Computed values

DFT-PBEsol gives RbKAl2F8 [Cmmm] (remark: doubtful: the cell and its end members may not have kept one structure) an energy of mixing ΔE_mix (reference states: KAlF₄ and RbAlF₄, both in space group P4/mbm) of 1.250 meV atom⁻¹.